C7H4N3OTl (P-1) by r2SCAN+rVV10 shifted to the HSE06 gap => refractive index at 589 nm for light polarized at 24° to a 1.71, n at 589 nm along the indicatrix axis 34° from the crystallographic c axis 2.13, refractive index at 589 nm for light polarized at 50° to b 2.45
Rb2MnU3O11 (R-3c) by DFT-HSE06 => maximum absolute site-projected moment within Mn spheres 4.30 Bohr magnetons
Rb2TlCdBr6 (P21/c) by r2SCAN+rVV10 => enthalpy of formation -1.31 eV/atom
FrScS2 (R-3m) by r2SCAN+rVV10 => minimum scandium–sulfur bond distance d_min 2.63 Å, minimum francium–sulfur bond distance d_min 3.48 Å
Li2O (Pnma) by DFT-r2SCAN => bulk modulus divided by modulus of rigidity 1.59, longitudinal speed of sound 8.21 km s⁻¹, transverse sound velocity 4.80 km s⁻¹, Debye velocity 5.33 km s⁻¹, TD 808 K, minimum lattice thermal conductivity 2.6 W/m-K
HgVBr3 (P-1) by r2SCAN+U+rVV10 => enthalpy of formation -0.75 eV/atom
Ca2Ag4InAl3 (P-4m2) by DFT-r2SCAN => resistivity–mean free path product along the worst axis 24.0 ×10⁻¹⁶ Ω m²
La2Zn3 (Fdd2) by DFT-r2SCAN => enthalpy of formation -0.30 eV/atom
W2O2(PO4)(P2O7) (P21/c) by DFT-HSE06 => calculated bandgap 1.01 eV
Tl4PbU3O12 (Im-3m) by r2SCAN shifted to the HSE06 gap + spin-orbit coupling => optical absorption edge at 10 μm⁻¹ (direct transitions only) 3.95 eV, absorption coefficient at 589 nm from direct transitions 0.00 per μm, limiting efficiency of a 0.5-micrometre-thick solar cell based on the direct absorption spectrum 2.1 %
PbHSe (P21/c) by r2SCAN+rVV10 => avg. Bader charge (Pb) 0.93 e, avg. Bader charge (H) -0.01 e, avg. Bader charge (Se) -0.92 e
Ba8MgIn2 (C2/m) by DFT-r2SCAN => m(Mg) -0.15 Bohr magnetons, m(In) -0.05 Bohr magnetons